With PBEsol, we obtain for CuAlBr4 (space group I-4, No. 82) a static relative permittivity of 5.0.

Calculations on RbVOBr2Cl2 (space group C2, No. 5) with PBEsol (remark: doubtful) yield a static relative permittivity of 7.3.

Calculations on Na3Ba2CaP2As (space group Amm2, No. 38) with r2SCAN yield a static relative permittivity of 19.3.

With r2SCAN+D4, we obtain for LiLa2CuO2S2 (space group P-4m2, No. 115) ((100) in-plane biaxial strain of +1.6%) a static relative permittivity of 19.6.

Calculations on InGa4P5 (space group I-4m2) with r2SCAN+D4 yield a static relative permittivity of 11.6.

With PBEsol, we obtain for ordered Mg0.5Zn0.5Te (space group Pmn21, No. 31) a static relative permittivity of 9.6.

With r2SCAN, we obtain for Ga3AlP2As2 (space group P3m1, No. 156) (+2.4% strain applied along the [1-100] axis) (remark: doubtful) a static relative permittivity of 11.7.

Calculations on KBrF2 (space group P63/mmc) with PBEsol yield a static relative permittivity of 5.3.